With HSE06-D3(BJ) on r²SCAN+rVV10 geometries, we obtain for a bilayer of GaSe-type GaInS2 (S-Ga-In-S from the bottom) on ZrS2 sliding from AbC AccA to AbC BaaB stacking (stacking listed bottom to top, anions in uppercase, layers strained to a common in-plane lattice constant) (remark: not checked against measurements) a shift in the vacuum electrostatic potential step, Δ(V_above − V_below) of -19.0 mV and a 2D ferroelectric polarization (half the magnitude of the out-of-plane dipole change per area on switching) of 0.084 pC/m.
Calculations on Ti at an interstitial site (Ti_i) in NiSi2 (Fm-3m) with r2SCAN (remark: not checked against measurements) yield an E_sol(Ti) vs. bulk Ti of -0.41 eV.
Calculations on the etch step (*Si)SnF3 → *SiF + SnF2(g) (SnF2 leaving; once the site has reacted with 2 F2; Sn in place of the reacting Si atom) on Si(100)-(2×1):F with one F per dimer atom (1.18 nm² surface cell) with transition-state theory on r²SCAN+rVV10 (remark: this method missed its lab check on barriers) yield a log₁₀ k at 25 °C (barrier crossing, k in s⁻¹) of 1.0, a log₁₀ k at 250 °C (barrier crossing, k in s⁻¹) of 6.0 and a log₁₀ k at 600 °C (barrier crossing, k in s⁻¹) of 8.8.
With LAK on r²SCAN geometries, we obtain for an O atom (bonded to 4 Zn; 3.17 Å from the defect) at an O vacancy (charge +2; the missing O was bonded to 2 Ga and 1 Zn; nearest metals Zn at 2.8 Å, Ga at 2.9 Å, Ga at 3.0 Å, Zn at 3.0 Å and Ga at 3.3 Å) in amorphous GaZnO_x (Ga/Zn = 1/2) (remark: such values missed their lab check; a learned potential made the glass; includes a lasting rearrangement of the glass) a C_Q(¹⁷O) of 2.08 MHz.